First-principles data

Task: estimate the PBEsol result for an As atom occupying a Fe lattice site in Heusler FeCo2Ge (space group #225) (1-in-8 replacement).
Answer: density of states within about 0.4 eV of the Fermi level 1.129 states/eV per atom, spin polarisation near the Fermi level -65.61 %, net spin moment of the cell 40.29 μB and largest spin moment on one atom 2.844 μB

Q: What does r2SCAN give for CdHg2Te3 (space group #25)?
A: The lattice constant a is 4.647 Å, the lattice constant b is 13.95 Å and the lattice constant c is 6.561 Å.